DFT results

With r²SCAN+rVV10, we obtain for the etch step (*Si)(*SiH)2SiH + F2(g) → (*SiH)2SiHF + *SiF (F2 breaking the Si-Si back bond) on Si(110), with one H on each top Si atom (1.25 nm² cell) (remark: its k-points omit Γ, so the gap may be too wide) a highest occupied level of the slab (before the step, relative to vacuum) of -5.31 eV, a lowest unoccupied level of the slab (before the step, relative to vacuum) of -3.23 eV, a highest occupied level of the slab (after the step, with any gaseous product gone, relative to vacuum) of -5.55 eV and a lowest unoccupied level of the slab (after the step, with any gaseous product gone, relative to vacuum) of -3.47 eV.